DFT-r2SCAN run on CaGaTeO6 [P-31c] finished: net spin moment = 0.11 μB/atom
DFT-r2SCAN run on Mn8Sn2B3 [Pmmn] finished: net spin moment = 0.00 μB/atom
DFT-r2SCAN run on MgHfAu2 [P4/mmm] finished: net spin moment = 0.15 μB/atom
DFT-r2SCAN run on NbMnRuGa [F-43m] finished: net spin moment = 0.00 μB/atom
DFT-r2SCAN run on LaInAl [Pnma] finished: net spin moment = 0.15 μB/atom
DFT-r2SCAN run on NiTa4S8 [P63/mmc] finished: net spin moment = 0.14 μB/atom
DFT-r2SCAN run on Am2O2At [C2/m] finished: net spin moment = 2.60 μB/atom
DFT-r2SCAN run on Y8RuGa2 [C2/m] finished: net spin moment = 0.11 μB/atom
r²SCAN+rVV10 run on C16H18Br2N2NiO2S4 [P-1] finished: net spin moment = 0.04 μB/atom
r²SCAN+rVV10 run on TlGdZnS3 [Cmcm] finished: net spin moment = 0.00 μB/atom
DFT-r2SCAN run on SnNb3O6 [P63/mcm] finished: net spin moment = 0.00 μB/atom
DFT-r2SCAN run on MnPd12Zn3 [P4/mmm] finished: net spin moment = 0.33 μB/atom